First-principles data

Within rev-vdW-DF2, Pb4SnSe4Te (R3m) (remark: doubtful: the gap is so narrow that the bands may be inverted) is found to have a mean electron effective mass of 0.11 electron masses.
Within r2SCAN+rVV10, CsKAgLaCl6 (F-43m) is found to have a mean electron effective mass of 0.61 electron masses.